Simulation summary

Q: What does PBEsol give for Rb$_5$RaK$_4$Cu$_2$Sb$_4$ (#8) (far configuration)?
A: The shortest Ra–Ra distance is 6.489 Å.